When PdRu (C2/m, No. 12) is calculated with MACE-MPA-0 (machine-learned potential), the energy of mixing from Ru and Pd in the P63/mmc structure is 213.9 meV/atom.